{"formula": "orthorhombic HfO2 (hafnium dioxide)", "sg": "Pca2_1", "case": "titanium-scandium pair (Ti_Hf–Sc_Hf), charge 0, spin 1/2, about C1 symmetry, nucleus: O with 3 Hf at 2.13 to 2.21 Å and 1 Ti at 2.28 Å, 2.61 Å from the atom with the most spin", "xc": "HSE06", "remark": "a lower, rearranged state exists; the electron may be partly the host's own", "¹⁷O HFC principal value Aii (lowest in magnitude) [MHz]": -2.73, "principal component of A(¹⁷O) with the second-largest magnitude [MHz]": -2.95, "largest-magnitude principal value of the ¹⁷O hyperfine tensor [MHz]": -23.1, "core spin-polarisation contribution to A_iso(¹⁷O) [MHz]": 5.44}
{"formula": "α-aluminium oxide", "case": "zinc-magnesium pair (Zn_Al–Mg_Al), charge 0, spin 1, about C1 symmetry, nucleus: O with 3 Al at 1.87 to 2.00 Å and 1 Zn at 2.05 Å, 2.63 Å from the atom with the most spin", "xc": "HSE06", "¹⁷O HFC principal value Aii (lowest in magnitude) [MHz]": 3.06, "principal component of A(¹⁷O) with the second-largest magnitude [MHz]": 3.34, "largest-magnitude principal value of the ¹⁷O hyperfine tensor [MHz]": -39.3, "core spin-polarisation contribution to A_iso(¹⁷O) [MHz]": 11.8}